Simulation summary

LDA run on LaCo2Ga5 (space group Immm) (remark: doubtful: it includes the strain energy of another functional's geometry) finished: formation energy per atom = -0.46 eV per atom
AM05 run on CsMnBiCl6(11-20) slab (space group P312), 10.2 Å film (remark: doubtful: it includes the strain energy of another functional's geometry) finished: surface energy γ = 0.16 J m⁻²